First-principles data

With PBEsol, we obtain for ZnHgSeTe in P3m1 a frequency of the lowest Γ-point optical mode (negative values denote imaginary frequencies) of 30.84 cm^-1.
With PBE, we obtain for InSb ((111) plane strained biaxially by +2%) a frequency of the lowest Γ-point optical mode (negative values denote imaginary frequencies) of 156.8 cm^-1.
Calculations on WC-type NbN (at a pressure of 2.5 GPa) with PET-OMAD-S (machine-learned potential) yield a frequency of the lowest Γ-point optical mode (negative values denote imaginary frequencies) of 513.6 cm^-1.
With r2SCAN+rVV10, we obtain for 1T-TaSe2 in P-3m1 (-3% biaxial strain in the (0001) plane, other dimensions held) a frequency of the lowest Γ-point optical mode (negative values denote imaginary frequencies) of 160.8 cm^-1.
With GFN1-xTB (tight binding), we obtain for Sn2GeSi7 in Imm2 a frequency of the lowest Γ-point optical mode (negative values denote imaginary frequencies) of 31.47 cm^-1.
With PET-OMat-S (machine-learned potential), we obtain for Cu4GaVO8 in I-4m2 a frequency of the lowest Γ-point optical mode (negative values denote imaginary frequencies) of 100.1 cm^-1.
Calculations on a 2D slab of MoS2 (uniaxial strain ε_yy = +0.8%, y in-plane and ⊥ shortest lattice vector) with REBO (force field) yield a frequency of the lowest Γ-point optical mode (negative values denote imaginary frequencies) of 282.2 cm^-1.
Calculations on Zr2MoRu3Si3 in Amm2 with PET-OMat-S (machine-learned potential) yield a frequency of the lowest Γ-point optical mode (negative values denote imaginary frequencies) of 107.2 cm^-1.
With PBE, we obtain for AgCuIn4 in I422 a frequency of the lowest Γ-point optical mode (negative values denote imaginary frequencies) of 60.75 cm^-1.
Calculations on GaInAsSb in Pmm2 (+1% uniaxial deformation along [010]) with PET-OMat-S (machine-learned potential) yield a frequency of the lowest Γ-point optical mode (negative values denote imaginary frequencies) of 49.56 cm^-1.
Calculations on CeIrAs in P63/mmc with PET-OMat-S (machine-learned potential) yield a frequency of the lowest Γ-point optical mode (negative values denote imaginary frequencies) of -28.53 cm^-1.
With PBE, we obtain for K2PtC2 in P-3m1 a frequency of the lowest Γ-point optical mode (negative values denote imaginary frequencies) of 51.67 cm^-1.
With PET-OMat-S (machine-learned potential), we obtain for Ag3Au3Pb2 in R3m a frequency of the lowest Γ-point optical mode (negative values denote imaginary frequencies) of 17.00 cm^-1.
Calculations on ZrO2 in P42/nmc with PET-OMat-S (machine-learned potential) yield a frequency of the lowest Γ-point optical mode (negative values denote imaginary frequencies) of 91.65 cm^-1.
Calculations on PbAl2HfO6 in P4/mmm with PBE yield a frequency of the lowest Γ-point optical mode (negative values denote imaginary frequencies) of -216.4 cm^-1.
Calculations on SnSi4C5 in P3m1 ((0001) plane strained biaxially by -3.6%, remaining dimensions unchanged) with PBE yield a frequency of the lowest Γ-point optical mode (negative values denote imaginary frequencies) of 98.94 cm^-1.
With PET-OMat-S (machine-learned potential), we obtain for CsPbBr2I in P4/mmm ((100) plane strained biaxially by +1.6%) a frequency of the lowest Γ-point optical mode (negative values denote imaginary frequencies) of -27.86 cm^-1.
Calculations on Li2Mn2PAs in P4mm with MACE-MPA-0 (machine-learned potential) yield a frequency of the lowest Γ-point optical mode (negative values denote imaginary frequencies) of 138.1 cm^-1.
With PBE, we obtain for rhombohedral GeTe a frequency of the lowest Γ-point optical mode (negative values denote imaginary frequencies) of 88.72 cm^-1.
Calculations on SnSSe in P-3m1 with r2SCAN+D3(BJ) yield a frequency of the lowest Γ-point optical mode (negative values denote imaginary frequencies) of 24.50 cm^-1 and an ε_∞ (isotropic average) of 7.914.
With PET-MAD-S 1.6 (machine-learned potential), we obtain for AlLi in P-6m2 a frequency of the lowest Γ-point optical mode (negative values denote imaginary frequencies) of 203.5 cm^-1.
Calculations on WO3 in Pm-3m ((110) plane strained biaxially by +0.75%) with PBE yield a frequency of the lowest Γ-point optical mode (negative values denote imaginary frequencies) of -312.9 cm^-1.
With PET-OMAD-S (machine-learned potential), we obtain for a 2D slab of VS2 a frequency of the lowest Γ-point optical mode (negative values denote imaginary frequencies) of 224.5 cm^-1.
With PET-MAD-S 1.6 (machine-learned potential), we obtain for Sc2InN3 in P-3m1 ((0001) plane strained biaxially by -2.4%) a frequency of the lowest Γ-point optical mode (negative values denote imaginary frequencies) of 140.7 cm^-1.